According to PBEsol, chromium(III) telluride (space group R-3) has a crystal density of 7.089 g/cc, a mean nearest-neighbor separation of 2.679 Å, an a-axis length of 6.714 Å, a unit cell dimension c of 17.53 Å and an avg. NN distance at the Te site (4 neighbors) of 2.688 Å. When Cr2Te3 (P-31c) is measured, the density is 7 g/cm³.

According to PET-MAD-S 1.6+D3(BJ) (machine-learned potential), Sr2InSbN4 (space group C2/m) has an atomic volume of 14.3 Å3/atom.

At the rVV10 level, alpha-tin monoselenide (remark: without LO-TO splitting) shows an ω_max(Γ) of 173 cm⁻¹.

According to PBE, HfZr2SnO8 (space group Amm2) (+1% biaxial strain in the (010) plane, other dimensions held) has a calculated Eg (direct) of 2.718 eV.

At the WC level, cubic potassium germanium iodide shows an atomic volume of 40.0 Å3/atom.

At the rev-vdW-DF2 level, NbSnS2Se2 (space group P3m1) (-1.6% biaxial strain in the (0001) plane) shows a calculated Eg of 0.00 eV.

According to PET-OMat-S (machine-learned potential), In3Ge2 (space group R-3m) (remark: doubtful: it includes the strain energy of another functional's geometry) has a formation energy of 0.17 eV/atom.

According to r²SCAN, CuGaW2O8 (space group P2) (ε_[001] = -2.4%, uniaxial) has an atomic volume of 10.6 Å3/atom.